First-principles data

| formula | symmetry | theory | remark | E_form [eV atom⁻¹] |
|---|---|---|---|---|
| GaInO3 | Cm | r2SCAN | doubtful: it includes the strain energy of another functional's geometry | -1.88 |
| Ti3WSi4 | Pmmm | PET-OMAD-S (machine-learned potential) | - | -0.45 |
| BaO6RuSrZr | Pmmm, orthorhombic | MACE-MPA-0 (machine-learned potential) | - | -2.63 |
| HfZrTi2Si4 (hafnium zirconium titanium silicide) | Pmmm, orthorhombic | PBEsol | - | -0.57 |
| H12O4P6Pd | C2/m, monoclinic | PBEsol | doubtful: it includes the strain energy of another functional's geometry | -0.47 |
| CuAl2-type Ta2Ni | I4/mcm | SevenNet-0 (machine-learned potential) | - | -0.26 |
| intermetallic Co2NiAl6 | P-3m1, trigonal | PBE | doubtful: it includes the strain energy of another functional's geometry | -0.31 |
| C3Si2Ta | P3m1, trigonal | PET-OMAD-S (machine-learned potential) | doubtful: it includes the strain energy of another functional's geometry | 0.46 |